First-principles data

formula & symmetry & case & functional & result & experiment \\
\hline
Mg1 Te1 & P4_2/mnm & - & DFT-r2SCAN & volumetric mass density 3.58 g/cm^3; E_hull (compound itself excluded from the hull) 33 meV/atom; E_coh 3.02 eV atom⁻¹ & Mg1 Te1 (phase not stated): cohesive energy = 571 kJ/mol (heats of formation); Mg1 Te1 (wurtzite, P63mc): density = 3.85 g/cm³ \\
Mg17Cd12 & I-43m & - & DFT-r2SCAN & volumetric mass density 4.57 g/cm^3; E_coh 1.45 eV atom⁻¹; N(E_F) 0.301 per eV per atom & - \\
Ga1 Ir1 Te4 & P2/m & - & r2SCAN+D4 & volumetric mass density 8.43 g/cm^3; E_hull (compound itself excluded from the hull) 85 meV/atom; N(E_F) 0.42 per eV per atom & - \\
Cs2 Ni1 Te3 & P2_1/m & - & r2SCAN+rVV10 & volumetric mass density 5.08 g/cm^3; E_hull (compound itself excluded from the hull) 26 meV/atom; E_coh 3.11 eV atom⁻¹ & - \\
Au6 N3 Ti4 & P4/mmm & - & DFT-r2SCAN & volumetric mass density 12.49 g/cm^3; E_hull (compound itself excluded from the hull) 134 meV/atom; E_coh 5.01 eV atom⁻¹; N(E_F) 0.34 per eV per atom & - \\
Nb3 Ni2 Si1 & Fd-3m & - & DFT-PBEsol & volumetric mass density 8.27 g/cm^3; E_hull (compound itself excluded from the hull) 50 meV/atom; N(E_F) 0.81 per eV per atom & - \\
LiRuO3 & C2/m & - & DFT-r2SCAN & volumetric mass density 4.70 g/cm^3; E_hull (compound itself excluded from the hull) 21 meV/atom; E_coh 4.74 eV atom⁻¹ & - \\
FeSi-type OsSi & - & no spin & DFT-r2SCAN & volumetric mass density 13.46 g/cm^3; E_coh 6.77 eV atom⁻¹ & OsSi (FeSi type, P213): density = 13.71 g/cm³ \\
Ge3 O10 Ru2 & Cmmm & - & DFT-r2SCAN & volumetric mass density 6.51 g/cm^3; E_hull (compound itself excluded from the hull) 37 meV/atom; E_coh 5.04 eV atom⁻¹; N(E_F) 0.18 per eV per atom & - \\
B2 O3 & R-3c & - & DFT-r2SCAN & volumetric mass density 2.27 g/cm^3; E_hull (compound itself excluded from the hull) 38 meV/atom; E_coh 6.69 eV atom⁻¹ & B2 O3 (amorphous): density = 1812 kg/m³, or 1.812 g/cm³ (298 K); B2 O3 (phase not stated): cohesive energy = 6.467 eV per atom (heats of formation) \\
LiSr2Nb5O10 & Cmc21 & - & DFT-r2SCAN & volumetric mass density 5.80 g/cm^3; E_hull (compound itself excluded from the hull) 61 meV/atom; E_coh 6.42 eV atom⁻¹ & - \\
C1 Cl1 F1 Y2 & P321 & - & r2SCAN+rVV10 & volumetric mass density 4.24 g/cm^3; E_hull (compound itself excluded from the hull) 60 meV/atom; E_coh 5.97 eV atom⁻¹ & - \\
O7 S2 Zn1 & P2_1/c & - & DFT-r2SCAN & volumetric mass density 2.76 g/cm^3; E_hull (compound itself excluded from the hull) 14 meV/atom; E_coh 4.15 eV atom⁻¹ & - \\
Al2 Ca1 Te4 & R-3m & - & optB88-vdW & volumetric mass density 4.29 g/cm^3; E_hull (compound itself excluded from the hull) 64 meV/atom & - \\
Ba1 Cu1 Pd1 & P6_3/mmc & - & r2SCAN+rVV10 & volumetric mass density 6.93 g/cm^3; E_coh 3.90 eV atom⁻¹; N(E_F) 0.367 per eV per atom & - \\
Fe1 Mg2 N6 Ti3 & P2/m & - & DFT-r2SCAN & volumetric mass density 4.75 g/cm^3; E_hull (compound itself excluded from the hull) 33 meV/atom; E_coh 5.60 eV atom⁻¹; N(E_F) 0.16 per eV per atom & - \\